DFT results

| formula | symmetry | case | theory | result |
|---|---|---|---|---|
| Zn10Pd3O16 | Pmmm | (110) surface | r2SCAN | surface energy σ 1.0 J/m2 |
| Ni3In2Sn | Pmma | - | r2SCAN | bulk modulus B$_0$ 121 GPa |